Zn2In2Ga15 (space group R-3m) | r2SCAN meta-GGA | electric field gradient V_zz at Zn: 4.36 ×10²¹ V/m² | EFG asymmetry parameter η at the Zn site: 0.00 | absolute value of the nuclear quadrupole coupling constant of zinc: 12.9 MHz | maximum zinc nuclear quadrupole resonance (NQR) frequency: 3.86 MHz | electric field gradient V_zz at In: -4.32 ×10²¹ V/m² | EFG asymmetry parameter η at the In site: 0.00
In3SeBr7 (space group P3m1) | r2SCAN+rVV10 | ΔE_hull: 14 meV per atom | energy of cohesion: 2.86 eV per atom | ρ: 4.99 g cm⁻³